DFT results

Formula & Symmetry & Functional & Remark & Formation energy [eV per atom] \\
\hline
rubidium tin aluminum fluoride RbSnAlF6 & No. 1 & DFT-r2SCAN & doubtful: this method may have relaxed the cell to another structure than the given one & -3.21 \\